Task: estimate the r2SCAN meta-GGA result for monoclinic NiSiTa in P21/m, No. 11.
Answer: interband ε2 at 0.5 eV 60, interband ε2 at 0.75 eV 38, interband ε2 at 1 eV 28, interband ε2 at 1.25 eV 26, interband ε2 at 1.5 eV 25 and interband ε2 at 2 eV 21

Q: What does r2SCAN meta-GGA give for tetragonal Ge4Ir3Y2Zn in P-4m2, No. 115 (remark: metallic, and in good metals electrons carry most of the heat)?
A: The Pugh's ratio B/G is 4.65, the vl is 4.31 km/s, the shear wave velocity is 1.76 km/s, the average sound speed v_avg is 1.99 km/s, the Debye temperature TD is 227 K and the minimum lattice thermal conductivity κ_min is 0.64 W m⁻¹ K⁻¹.

Q: What does r2SCAN meta-GGA give for tetragonal CoMnZn2 in I4/mmm, No. 139?
A: The on-site magnetic moment m_Mn is 3.60 μ_B, the on-site magnetic moment m_Co is 1.59 μ_B and the on-site magnetic moment m_Zn is -0.06 μ_B.

Task: estimate the r2SCAN+rVV10 result for GeS in P4/m.
Answer: nearest-neighbour Ge–S distance 2.36 Å

Q: What does r2SCAN meta-GGA give for Mg5In4Ga2 in Pbam?
A: The (ρλ)_max (worst transport axis) is 17.2 ×10⁻¹⁶ Ω m².

Task: estimate the r2SCAN meta-GGA result for cubic Ga6Mg4Pd7 in Im-3m, No. 229.
Answer: Ga quadrupolar coupling constant CQ (absolute value) 11.9 MHz and highest ν_NQR(Ga) 5.93 MHz

Task: estimate the r2SCAN meta-GGA result for tetragonal Mg2Ni2RhZn5 in P4/mbm, No. 127.
Answer: nearest-neighbour Ni–Zn distance 2.38 Å, nearest-neighbour Mg–Ni distance 2.51 Å and nearest-neighbour Rh–Zn distance 2.64 Å

Task: estimate the r2SCAN + spin-orbit coupling result for monoclinic InNa2ScSe4 in P2/m, No. 10.
Answer: r2SCAN-calculated gap including spin-orbit effects 0.97 eV

Q: What does r2SCAN+rVV10 give for hexagonal BrHg2N?
A: The average Hg Bader charge is 0.82 e, the average N Bader charge is -0.98 e and the average Br Bader charge is -0.65 e.

Task: estimate the r2SCAN meta-GGA result for rhombohedral Ca2Ga3Ir in R-3m, No. 166.
Answer: optical absorption per unit volume of a small spherical particle in water between 400 and 700 nm 23 μm²/μm³ and optical absorption per unit volume of a small spherical particle in water between 700 and 1350 nm 4.9 μm²/μm³

Q: What does r2SCAN+U give for layered LiFeO2 in R-3m?
A: The cell volume per atom is 9.2 Å³/atom.

Q: What does r2SCAN meta-GGA give for Pd2PtTe4 in C2/m?
A: The palladium electric field gradient (Vzz) is 1.76 ×10²¹ V/m², the ηQ(Pd) is 0.46, the Pd quadrupolar coupling constant CQ (absolute value) is 28.1 MHz and the highest ν_NQR(Pd) is 8.13 MHz.

Task: estimate the r2SCAN meta-GGA result for La4CuIn12 in Im-3m.
Answer: interband ε2 at 3 eV 8.6 and interband ε2 at 5 eV 8.0

Q: What does r2SCAN meta-GGA give for tetragonal Cr2Nb3Ru in P4/mmm, No. 123?
A: The average Nb Bader charge is 0.62 e, the average Cr Bader charge is -0.32 e and the average Ru Bader charge is -1.22 e.

Task: estimate the r2SCAN meta-GGA result for monoclinic BCoW in P21/m, No. 11.
Answer: D(EF) with spin-orbit interaction 0.45 per eV per atom and E_coh (SOC) 6.45 eV/atom

Task: estimate the r2SCAN meta-GGA result for V2Pd9Sn in P4/mmm.
Answer: electronic density of states at the Fermi level N(EF) 0.39 per eV per atom